First-principles data

Task: estimate the rSCAN result for rhombohedral YAsO$_3$ (R3m) (remark: doubtful: it includes the strain energy of another functional's geometry).
Answer: formation energy -2.59 eV per atom

Task: estimate the HSE06 hybrid DFT result for tetragonal InScTi$_2$Ag$_2$ (I4mm).
Answer: formation energy -0.12 eV per atom

Task: estimate the r2SCAN meta-GGA result for InAl5As3Sb3 (P3m1).
Answer: formation energy -0.38 eV per atom

Task: estimate the r2SCAN meta-GGA result for orthorhombic Cs$_2$AuAs (Cmcm).
Answer: formation energy -0.63 eV per atom

Task: estimate the LAK result for CaNi2GaSi (I4mm).
Answer: formation energy -0.45 eV per atom

Q: What does DFT (PBEsol) give for orthorhombic Ga$_2$BAs$_3$ (Imm2)?
A: The formation energy is -0.12 eV per atom.

Q: What does rVV10 give for hexagonal CuCN (P6mm)?
A: The formation energy is 0.24 eV per atom.
When CuCN (phase not stated) is measured, the formation enthalpy is 96.2 kJ/mol, or 0.332 eV/atom (298 K).

Q: What does WC give for NbAu2 (Immm)?
A: The formation energy is -0.15 eV per atom.